At the DFT (r2SCAN) level, lithium tantalate [P-1, No. 2] shows a max. phonon frequency of 808 cm⁻¹, an ω_LO,max at Γ of 808 cm⁻¹, a DOS-weighted average phonon frequency ω_av of 384 cm⁻¹, a Debye temperature from the first moment of the phonon density of states of 736 K, a largest phonon band gap of 0 cm⁻¹ and a vibrational zero-point energy of 71.3 meV atom⁻¹. In the lab, LiTaO3 (R3c) shows a Debye temperature of 452 K (diffraction, tantalum-rich crystal, X-ray Debye-Waller factor).
At the r²SCAN+rVV10 level, Rb6AuI3Br2 [C2/m] shows a max. phonon frequency of 114 cm⁻¹, an ω_LO,max at Γ of 114 cm⁻¹, a DOS-weighted average phonon frequency ω_av of 64 cm⁻¹, a Debye temperature from the first moment of the phonon density of states of 124 K, a largest phonon band gap of 0 cm⁻¹ and a vibrational zero-point energy of 12.0 meV atom⁻¹.
At the DFT (r2SCAN) level, CaIr2O6 [Pnma, No. 62] (remark: may be too low, without LO-TO splitting) shows a max. phonon frequency of 687 cm⁻¹.
At the r²SCAN+rVV10 level, P2S6SbTl [P2_1, No. 4] shows a max. phonon frequency of 666 cm⁻¹, an ω_LO,max at Γ of 666 cm⁻¹, a DOS-weighted average phonon frequency ω_av of 234 cm⁻¹, a Debye temperature from the first moment of the phonon density of states of 449 K, a largest phonon band gap of 70 cm⁻¹ and a vibrational zero-point energy of 43.5 meV atom⁻¹.
According to DFT (r2SCAN), CaO4Sr3 [Pm-3m, No. 221] has a max. phonon frequency of 494 cm⁻¹, an ω_LO,max at Γ of 494 cm⁻¹, a DOS-weighted average phonon frequency ω_av of 231 cm⁻¹, a Debye temperature from the first moment of the phonon density of states of 443 K, a largest phonon band gap of 0 cm⁻¹ and a vibrational zero-point energy of 43.0 meV atom⁻¹.
At the r²SCAN+U level, FeGaIrO6 [P-31c] (remark: may be too low, without LO-TO splitting) shows a max. phonon frequency of 729 cm⁻¹.
According to r²SCAN+U, MgNiO2 [R-3m, No. 166] has a max. phonon frequency of 664 cm⁻¹, an ω_LO,max at Γ of 650 cm⁻¹, a DOS-weighted average phonon frequency ω_av of 364 cm⁻¹, a Debye temperature from the first moment of the phonon density of states of 697 K, a largest phonon band gap of 0 cm⁻¹ and a vibrational zero-point energy of 67.6 meV atom⁻¹.
At the r²SCAN+U level, Cr3O8Zn2 [P6_3mc, No. 186] shows a max. phonon frequency of 716 cm⁻¹, a DOS-weighted average phonon frequency ω_av of 387 cm⁻¹, a Debye temperature from the first moment of the phonon density of states of 742 K, a largest phonon band gap of 0 cm⁻¹, a vibrational zero-point energy of 72.0 meV atom⁻¹ and a specific heat at constant volume at 298 K of 0.577 J/(g K).
According to r²SCAN+rVV10, zinc azide [P2_1/c, No. 14] has a max. phonon frequency of 2278 cm⁻¹, a DOS-weighted average phonon frequency ω_av of 583 cm⁻¹, a Debye temperature from the first moment of the phonon density of states of 1119 K, a largest phonon band gap of 797 cm⁻¹, a vibrational zero-point energy of 108.5 meV atom⁻¹ and a specific heat at constant volume at 298 K of 0.771 J/(g K).
According to DFT (r2SCAN), La2O6RhSr [P2_1/c, No. 14] (remark: has imaginary modes; may be too low, without LO-TO splitting) has a max. phonon frequency of 628 cm⁻¹.
According to r²SCAN+rVV10, CsLaS2 [R-3m] has a max. phonon frequency of 279 cm⁻¹, an ω_LO,max at Γ of 279 cm⁻¹, a DOS-weighted average phonon frequency ω_av of 139 cm⁻¹, a Debye temperature from the first moment of the phonon density of states of 268 K, a largest phonon band gap of 21 cm⁻¹ and a vibrational zero-point energy of 25.9 meV atom⁻¹.
According to DFT (r2SCAN), olivine-type Mg2SiS4 [Pnma] has a max. phonon frequency of 594 cm⁻¹, an ω_LO,max at Γ of 594 cm⁻¹, a DOS-weighted average phonon frequency ω_av of 266 cm⁻¹, a Debye temperature from the first moment of the phonon density of states of 510 K, a largest phonon band gap of 76 cm⁻¹ and a vibrational zero-point energy of 49.5 meV atom⁻¹.